a P vacancy with added F near the interface of Al2O3 on In-terminated InP(001), 2.0 Å into the InP from interface 1, the upper cation-terminated (001) face of InP against Al2O3 | hybrid DFT (HSE06) (remark: one site in one model; one charge is only metastable; includes a wider rearrangement of the stack; its depth differs with its charge; this method missed its lab check) | ε(0/-1) − E$_{VBM}$, InP: 1.93 eV | ε(0/-2) − E$_{VBM}$, InP: 1.85 eV